DFT results

orthorhombic Cd₂BeSeTe₂ (space group Imm2) was studied in r2SCAN, where its V/N equals 28.6 A^3/atom.

trigonal LaZrCo₂Si₂ (space group P3̄m1) ((0001)-plane biaxial strain: -2%) was studied in PBEsol+DMFT, where its largest screened d-shell local moment in the paramagnetic phase equals 0.234 μB, its largest instantaneous d-electron local moment equals 1.435 μB and its QP mass enhancement equals 1.319.

BaAg2SiS2Te2 (space group C2) (+1.6% biaxial strain in the (001) plane) was studied in SevenNet-l3i5 (machine-learned potential), where its strain energy equals 1.512 meV/atom and its mean in-plane stress σ_∥ (positive = tensile) equals 0.525 GPa.

Within r2SCAN, monoclinic ordered Cu₂HgSi₀.₅Ge₀.₅S₄ (space group Pm) (uniaxial strain ε = -0.5% along [100]) is found to have a lowest q = 0 optical phonon frequency ν_opt (minus sign if imaginary) of 32.25 cm-1.

2H-tin disulfide was studied in rVV10, where its V/N equals 23.6 A^3/atom.

Within WC, rhombohedral La₄Mg₃Ga (space group R3̄m) (at a pressure of 2 GPa) is found to have a density of states within about 0.2 eV of the Fermi energy of 1.011 states/eV per atom.

Within BLYP, orthorhombic Pt₂Cu₃Ag₃ (space group Fmmm) is found to have a V/N of 16.1 A^3/atom.

rhombohedral Mg₂Ni₃Si (space group R3̄m) was studied in PBEsol+DMFT, where its largest screened d-shell local moment in the paramagnetic phase equals 0.037 μB, its largest instantaneous d-electron local moment equals 0.927 μB and its QP mass enhancement equals 1.224.